Compound; Space group; System; Method; Remark; Result
AlN; -; (Be_Al–V_Al) defect complex, net magnetization 0 μB (q = -2), 1 μB (q = -3); hybrid DFT (HSE06); "the spin is unsure; may be a broken-symmetry spin state; the pair isn't bound at some charges; such values missed their lab check"; "emission FWHM at 0 K for electron capture in charge state -2 0.55 eV; 0 K emission peak width (FWHM) for capture of a VBM hole by the -3 charge state 0.46 eV"
Ge; -; (N_Ge–Si_Ge) defect complex, net magnetization 1 μB (q = 0), 0 μB (q = -1); HISS; such values missed their lab check; emission FWHM at 0 K for electron capture in charge state 0 0.14 eV
CuAu-type In₀.₅Ga₀.₅As; -; V_Ga, net magnetization 1 μB (q = -2), 0 μB (q = -3); hybrid DFT (HSE06); such values missed their lab check; 0 K emission peak width (FWHM) for capture of a VBM hole by the -3 charge state 0.08 eV
monoclinic HfO₂; -; Ni_Hf, net magnetization 1 μB (q = +1), 2 μB (q = 0); DFT (r2SCAN); "the same atoms are lower as another defect; the spin is unsure; a lower electronic state was found; such values missed their lab check"; emission FWHM at 0 K for electron capture in charge state +1 0.53 eV
wurtzite GaN; P63mc; Sb on N's site, net spin 2 μB at charge +2 and 1 μB at charge +1; DD-r2SCAN; "the spin is unsure; such values missed their lab check"; emission FWHM at 0 K for electron capture in charge state +2 0.38 eV
alpha-quartz SiO₂; P3₂21; (P_Si–V_O) defect complex, net magnetization 0 μB (q = +3), 1 μB (q = +2), metastable geometry for q = +2; DD-r2SCAN; "it has rearranged away from the named sites; the pair isn't bound at some charges; an unsure charge correction; such values missed their lab check"; 0 K emission peak width (FWHM) for capture of a VBM hole by the +2 charge state 0.75 eV
β-Ga₂O₃; -; Nᵢ, net magnetization 1 μB (q = 0), 0 μB (q = -1), metastable geometry for q = -1; DD-r2SCAN; "the host also self-traps holes; such values missed their lab check"; 0 K emission peak width (FWHM) for capture of a VBM hole by the -1 charge state 0.56 eV
HfZrO4; Pc; Cu on Hf's site, net spin 2 μB at charge -1 and 1 μB at charge -2; DFT (r2SCAN); such values missed their lab check; emission FWHM at 0 K for electron capture in charge state -1 0.51 eV